2D SnSiS₂ (SnS prototype), top Si+S, bottom Sn+S, coherent switching, fixed cell, transition state; r2SCAN+rVV10 (remark: not checked against measurements); min. Sn-S bond length (Sn CN 5): 2.50 angstrom; longest Sn–S bond distance at the 5-coordinate Sn site: 3.30 angstrom; min. Si-S bond length (Si CN 4): 2.22 angstrom; longest Si–S bond distance at the 4-coordinate Si site: 3.43 angstrom